Calculated properties

Q: What does r2SCAN, harmonic give for Ba2HfO4 in I4/mmm?
A: The lowest zone-center optical phonon frequency from r2SCAN (imaginary modes shown as negative) is 86 cm⁻¹, the r2SCAN wavenumber of the highest optical mode at Γ excluding the non-analytical term is 544 cm⁻¹, the DFT (r2SCAN) frequency of the lowest-lying period-doubling lattice mode (imaginary taken as negative) is 46 cm⁻¹, the most negative vibrational frequency with the r2SCAN meta-GGA (0 if all frequencies are real) is 0 cm⁻¹, the highest frequency in the r²SCAN phonon dispersion is 793 cm⁻¹ and the mean vibrational frequency from the r²SCAN functional is 252 cm⁻¹.

Q: What does r2SCAN give for Gd2RuCd in P4/mmm?
A: The E_f is -0.34 eV/atom.

Task: estimate the r2SCAN+rVV10 result for LiInSnO4 in Imma.
Answer: atomic volume 12.6 Å^3/atom

Task: estimate the r2SCAN result for Gd8Lu7IrO24 in P-1.
Answer: bulk modulus B 165 GPa

Q: What does r2SCAN give for Bi2GeO5 in Cmc21?
A: The ρ_calc is 8.09 g/cm3, the energy above the lowest-energy combination of other phases is 9 meV per atom and the crystal binding energy relative to isolated atoms is 4.36 eV/atom.

Q: What does RPBE give for SrCu2Al3 in Cmcm (remark: −0.19 eV on another face)?
A: The energy of hydrogen adsorption with the revised Perdew–Burke–Ernzerhof (RPBE) functional is -0.62 eV.

Task: estimate the r2SCAN result for VMnB3 in Cmcm.
Answer: bulk modulus B 264 GPa

Q: What does r2SCAN give for the (001) surface plane of TaPd5 in C2/m?
A: The vacuum work function is 4.52 eV.

Q: What does the study of a defect (r2SCAN, against HSE06's band edges) give for a Co-on-Ge substitution in Mg2SnGeP4 in I-4?
A: The formation energy of the defect with the Fermi level at mid-gap, under growth conditions that favour it is 2.92 eV and the formation energy of the defect on its preferred site (Fermi level at midgap, most favourable chemical potentials) is 2.92 eV.

Task: estimate the r2SCAN+rVV10, against HSE06's band edges result for a Hf-on-vanadium substitution in V2O5 in C2/m.
Answer: defect donor level below the conduction band edge 1.70 eV, acceptor level position above E_v 1.54 eV, depth of the defect's deepest level from the nearer band edge 1.54 eV, defect PL peak position 0.66 eV and classical barrier for nonradiative carrier capture 0.12 eV

Task: estimate the r2SCAN result for Fe2Pt3Al in P4/mmm (elements: metals).
Answer: formation energy E_f of the most favorable swap defect between two different elements -0.23 eV

Task: estimate the r2SCAN result for the (20-1) surface plane of Sc3FeGe3 in C2/m (remark: on (20−1), N next to Sc, H to Fe and Sc).
Answer: ΔE‡_diss(NH3*, r²SCAN) 1.05 eV, r2SCAN dissociative adsorption energy of NH3 (adjacent fragments) -0.92 eV and transition-state (TS) energy for NH3 splitting at the r2SCAN level -0.027 eV

Task: estimate the HSE06 result for InSbTe3 in R3m.
Answer: theoretical smallest direct gap 0.86 eV and theoretical band-gap energy (incl. SOC) 0.13 eV

Q: What does r2SCAN give for Ta2NiRh5 in Pbam?
A: The ρ_ph(300 K) along the best-conducting direction (r2SCAN) is 18.83 micro-ohm cm, the r2SCAN electrical resistivity anisotropy ratio (max/min) is 1.07, the Ziman resistivity ρ_e-ph at T = 77 K (r²SCAN) is 2.58 micro-ohm cm, the phonon-limited temperature coefficient of resistivity α (r2SCAN, 300 K) is 0.369 % per K, the τ_Drude (300 K, r2SCAN) is 16.0 fs and the unscreened plasma frequency ω_p from the r²SCAN functional is 3.96 eV.

Q: What does r2SCAN give for VNiSi in Pnma?
A: The E_f is -0.62 eV/atom.

Task: estimate the r2SCAN result for YSc2Mg2 in Cmcm.
Answer: E_f -0.03 eV/atom

Task: estimate the r2SCAN result for a dilute Os solute in Zr7N8 in P-1.
Answer: solution energy of Os on the Zr site 2.52 eV, enthalpy of solution of Os substituting for Zr at the solubility limit 2.52 eV and relaxation volume of Os on the Zr site -4.9 Å³

Task: estimate the r2SCAN+U result for the (22-1) surface of MgNiGe2O6 in C2/c.
Answer: surface formation energy 1.17 J/m²

Task: estimate the r2SCAN result for Ru3Ir7 in C2/m.
Answer: ρ_calc 19.59 g/cm3, energy above the lowest-energy combination of other phases 4 meV per atom, crystal binding energy relative to isolated atoms 6.89 eV/atom and N(E_F) 0.82 per eV per atom

Q: What does HSE06 give for Ba3H2As4O14 in C2/c?
A: The theoretical smallest direct gap is 5.65 eV.

Task: estimate the r2SCAN result for BeZnSi2As4 in I-4.
Answer: ρ_calc 4.42 g/cm3, energy above the lowest-energy combination of other phases 9 meV per atom and crystal binding energy relative to isolated atoms 3.53 eV/atom

Q: What does r2SCAN give for the (010) surface plane of Fe3CoNi6 in P2_1/m?
A: The E_ad of F using r²SCAN is -0.411 eV.

Q: What does r2SCAN give for interstitial H in Zr6As2O in C2/m?
A: The binding energy (BE) of one additional H atom is 0.72 eV, the ΔV on adding one H atom is 0.2 Å³ and the ΔM_tot of the cell on adding one H atom is 0.00 Bohr magnetons.

Q: What does r2SCAN+rVV10 give for Bi2Si3O9 in P6_3/m?
A: The elastic shear modulus is 49 GPa and the Young's modulus is 118 GPa.